At the r2SCAN-D4//PBE0-D3(BJ) level, the gas-phase reaction RuCpH(CO)2 → RuH(CO)2 + Cp (remark: not checked against measurements) shows a bond dissociation enthalpy, ΔH_298 of 442.0 kJ/mol.

At the ωB97M(2)//PBE0-D3(BJ) level, the gas-phase reaction Co(CO)2(NO)(PH3) → Co(CO)(NO)(PH3) + CO (remark: this method missed its lab check; the functionals disagree widely; far from the other functionals) shows a bond dissociation enthalpy, ΔH_298 of 272.5 kJ/mol.

At the r2SCAN-D4//PBE0-D3(BJ) level, the gas-phase reaction Al(NMe2)2(OiPr) → Al(NMe2)(OiPr) + NMe2 (remark: not checked against measurements) shows a bond dissociation enthalpy, ΔH_298 of 348.0 kJ/mol.

At the r2SCAN-D4//PBE0-D3(BJ) level, the gas-phase reaction GeF3 → GeF2 + F shows a bond dissociation enthalpy, ΔH_298 of 300.1 kJ/mol.

At the ωB97M-V//PBE0-D3(BJ) level, the gas-phase reaction Zn(nPr)Cl → ZnCl + nPr (remark: this method missed its lab check) shows a bond dissociation enthalpy, ΔH_298 of 294.1 kJ/mol, a ΔGr at 298 K and 1 bar of 244 kJ/mol, a ΔGr at 500 K and 1 bar of 209 kJ/mol and a ΔGr at 700 K and 1 bar of 174 kJ/mol.

At the CCSD(T)//PBE0-D3(BJ) level, the gas-phase reaction Pd(PF3)4 → Pd(PF3)3 + PF3 (remark: not checked against measurements) shows a bond dissociation enthalpy, ΔH_298 of 86.5 kJ/mol.

According to ωB97M-V//PBE0-D3(BJ), the gas-phase reaction V(OMe)4 → V(OMe)3 + OMe (remark: not checked against measurements; unsure, as CCSD(T) disagrees) has a bond dissociation enthalpy, ΔH_298 of 327.5 kJ/mol, a ΔGr at 298 K and 1 bar of 271 kJ/mol, a ΔGr at 500 K and 1 bar of 232 kJ/mol and a ΔGr at 700 K and 1 bar of 193 kJ/mol.

At the PBE0-D3(BJ) level, the gas-phase reaction SnH3(OMe) → SnH3 + OMe (remark: not checked against measurements) shows a bond dissociation enthalpy, ΔH_298 of 300.2 kJ/mol and a ΔS of reaction at T = 298 K and p = 1 bar of 151 J/(mol K).

At the r2SCAN-D4//PBE0-D3(BJ) level, the gas-phase reaction Ru(chd)(CO)3 → Ru(CO)3 + chd (chd: 1,3-cyclohexadiene) (remark: not checked against measurements) shows a bond dissociation enthalpy, ΔH_298 of 269.3 kJ/mol.

At the PBE0-D3(BJ) level, the gas-phase reaction SiH3(NiPr2) → SiH3 + NiPr2 (remark: not checked against measurements) shows a bond dissociation enthalpy, ΔH_298 of 347.4 kJ/mol and a ΔS of reaction at T = 298 K and p = 1 bar of 173 J/(mol K).

According to CCSD(T)//PBE0-D3(BJ), the gas-phase reaction RuCpCl(CO)2 → RuCp(CO)2 + Cl (remark: not checked against measurements) has a bond dissociation enthalpy, ΔH_298 of 323.2 kJ/mol.

At the PBE0-D3(BJ) level, the gas-phase reaction SiH3(OtBu) → SiH2(OtBu) + H shows a bond dissociation enthalpy, ΔH_298 of 364.5 kJ/mol and a ΔS of reaction at T = 298 K and p = 1 bar of 119 J/(mol K).

At the ωB97M(2)//PBE0-D3(BJ) level, the gas-phase reaction IrI3 → IrI2 + I (remark: not checked against measurements; a ground state's spin is unsure; spin-orbit coupling is treated only roughly) shows a bond dissociation enthalpy, ΔH_298 of 178.1 kJ/mol.

At the PBE0-D3(BJ) level, the gas-phase reaction SH2 → SH + H (remark: not checked against measurements) shows a bond dissociation enthalpy, ΔH_298 of 370.6 kJ/mol and a ΔS of reaction at T = 298 K and p = 1 bar of 104 J/(mol K).

At the r2SCAN-D4//PBE0-D3(BJ) level, the gas-phase reaction Ti(NMe2)(OH)3 → Ti(OH)3 + NMe2 (remark: not checked against measurements) shows a bond dissociation enthalpy, ΔH_298 of 298.6 kJ/mol.

At the ωB97M-V//PBE0-D3(BJ) level, the gas-phase reaction Y(vinyl)Cl2 → YCl2 + vinyl (remark: not checked against measurements) shows a bond dissociation enthalpy, ΔH_298 of 349.1 kJ/mol, a ΔGr at 298 K and 1 bar of 301 kJ/mol, a ΔGr at 500 K and 1 bar of 267 kJ/mol and a ΔGr at 700 K and 1 bar of 233 kJ/mol.